DFT results

Within PBEsol, trigonal ordered Sb0.5As1.5Ga [P3m1] (remark: without LO-TO splitting) is found to have a top zone-centre optical mode of 269 cm^-1.